BaPt2Ga2 (I4/mmm), neutral Ba interstitial, 25-atom cell, from the pure elements
functional: MACE-MPA-0 (machine-learned potential)
remark: doubtful: the cell, or its vacuum, may be too small for this result
formation energy: 2.60 eV

MgIn5Se8 (I-4m2), neutral In vacancy (6-fold site), 28-atom cell, from the pure elements
functional: HSE06
remark: doubtful: it includes the strain energy of another functional's geometry
formation energy: 2.06 eV

Co3 Mg1 Mn1 O8 (C2), neutral He interstitial defect (He_i), 26-atom simulation cell, with respect to the elemental phases
functional: N12
remark: doubtful: it includes the strain energy of another functional's geometry
formation energy: 0.80 eV

Au2 Cu1 Pd5 (Pbam), neutral Au on the Cu site (Au_Cu), 32-atom simulation cell, with respect to the elemental phases
functional: PET-OMAD-S (machine-learned potential)
formation energy: 0.11 eV

Ba4 Ga3 Ge1 (Pmm2), neutral vacancy on the Ga sublattice (V_Ga) (site 1 of 3), 32-atom simulation cell, with respect to the elemental phases
functional: r2SCAN
formation energy: 1.29 eV

Al6 Ca1 Pt4 (P-6m2), neutral Al on the Pt site (Al_Pt) (10-fold site), 66-atom simulation cell, with respect to the elemental phases
functional: r2SCAN
formation energy: 1.89 eV

La2Zn7Ga (P-4m2), neutral Zn vacancy (site 2 of 5), 30-atom cell, from the pure elements
functional: OFR2
remark: doubtful: it includes the strain energy of another functional's geometry
formation energy: 1.21 eV

Ga1 In1 N2 (Cc), neutral vacancy on the Ga sublattice (V_Ga) (site 2 of 2), 32-atom simulation cell, with respect to the elemental phases
functional: r2SCAN
formation energy: 7.39 eV

Ca3ZnO4 (Pmn21), neutral O vacancy (site 2 of 3), 32-atom cell, from the pure elements
functional: HSE06
formation energy: 5.29 eV

Y3PdZn2 (P4/mmm), neutral N interstitial, 24-atom cell, from the pure elements
functional: HSE06
remark: doubtful: it includes the strain energy of another functional's geometry
formation energy: -1.65 eV

Al9 Mo1 Ti1 W1 (Fmm2), neutral vacancy on the Al sublattice (V_Al) (next to 8 Al, 1 Mo, 1 Ti and 2 W), 36-atom simulation cell, with respect to the elemental phases
functional: PET-MAD-S 1.6 (machine-learned potential)
formation energy: 1.46 eV

Li1 Pd1 Sc1 Sn1 (F-43m), neutral vacancy on the Sn sublattice (V_Sn), 32-atom simulation cell, with respect to the elemental phases
functional: r2SCAN
formation energy: 3.91 eV

Al4 Ba2 Mg1 Zn3 (P-4m2), neutral vacancy on the Ba sublattice (V_Ba), 30-atom simulation cell, with respect to the elemental phases
functional: r2SCAN
formation energy: 3.40 eV

Ag2HgSnS3Te (Cm), neutral Te vacancy, 32-atom cell, from the pure elements
functional: SCAN
remark: doubtful: it includes the strain energy of another functional's geometry
formation energy: 0.91 eV

Mg1 O6 V2 Zr1 (R3), neutral F interstitial defect (F_i), 40-atom simulation cell, with respect to the elemental phases
functional: vdW-DF-cx
remark: doubtful: it includes the strain energy of another functional's geometry
formation energy: -2.43 eV

NiAl4 (I4/mmm), neutral Ni-on-Al antisite (13-fold site), 45-atom cell, Al-rich
functional: r²SCAN+rVV10
remark: doubtful
formation energy: 0.98 eV

Rh3PtAl4 (P4/mmm), neutral Pt vacancy, 32-atom cell, from the pure elements
functional: HSE06
remark: doubtful: it includes the strain energy of another functional's geometry
formation energy: 1.88 eV

Al1 As8 Ga4 In3 (Amm2), neutral vacancy on the In sublattice (V_In) (site 2 of 3), 32-atom simulation cell, with respect to the elemental phases
functional: WC
remark: doubtful: it includes the strain energy of another functional's geometry
formation energy: 2.78 eV

B3 Ir1 (P63/mmc), neutral vacancy on the B sublattice (V_B) (6-fold site), 32-atom supercell, Ir-rich conditions
functional: LDA
remark: doubtful: it includes the strain energy of another functional's geometry
formation energy: 0.81 eV

Nb4 Se10 W1 (Cm), neutral vacancy on the Se sublattice (V_Se) (site 3 of 10), 45-atom simulation cell, with respect to the elemental phases
functional: rev-vdW-DF2
remark: doubtful: it includes the strain energy of another functional's geometry
formation energy: 3.62 eV

B1 Ca2 Rh6 (Fm-3m), neutral vacancy on the Rh sublattice (V_Rh), 36-atom simulation cell, with respect to the elemental phases
functional: PET-OMAD-S (machine-learned potential)
formation energy: 1.24 eV

Pu1 Ru2 (Fd-3m), neutral Ru on the Pu site (Ru_Pu), 24-atom supercell, Ru-rich conditions
functional: MACE-MPA-0 (machine-learned potential)
formation energy: 1.59 eV

NiCu5In2 (P4/mmm), neutral O interstitial, 32-atom cell, from the pure elements
functional: BEEF-vdW
remark: doubtful: it includes the strain energy of another functional's geometry
formation energy: 0.08 eV

Ag1 S1 Sr1 Te2 Y1 (Cmcm), neutral vacancy on the Y sublattice (V_Y), 36-atom simulation cell, with respect to the elemental phases
functional: r2SCAN
remark: doubtful: the cell, or its vacuum, may be too small for this result
formation energy: 6.48 eV